First-principles data

V2Pd8Sb (C2/m) | r²SCAN | average volume per atom: 15.2 Å^3/atom
Nb4SiB (P4/mcc) | r²SCAN | average volume per atom: 15.0 Å^3/atom
BaZrSeS2 (P4/mmm) | r²SCAN+rVV10 | average volume per atom: 26.4 Å^3/atom
Mn3Zn7 (C2/m) | r²SCAN | average volume per atom: 14.0 Å^3/atom
CaPd4Ag (F-43m) | r²SCAN | average volume per atom: 17.6 Å^3/atom
Sc2ZnGa3 (P3m1) | r²SCAN | average volume per atom: 17.4 Å^3/atom
AgAl2 (P4/nmm) | r²SCAN | average volume per atom: 16.3 Å^3/atom
Ti4BC2 (#63) | r²SCAN | average volume per atom: 11.6 Å^3/atom
MgCrRh4In2 (#123) | r²SCAN | average volume per atom: 15.3 Å^3/atom
MnPt9Al2 (P4/mmm) | r²SCAN | average volume per atom: 14.8 Å^3/atom
YNi2Ge (P63/mmc) | r²SCAN | average volume per atom: 16.2 Å^3/atom
Cs2CaPu3O12 (#2) | r²SCAN+U | average volume per atom: 18.8 Å^3/atom